Formula; Space group; Method; Remark; Result
Tb5NiBi2; Pnma; r²SCAN; 4f moments left out; magnetic moment per atom 0.13 μB per atom
VCo2; No. 136; r²SCAN; -; lowest antisite pair formation energy 0.14 eV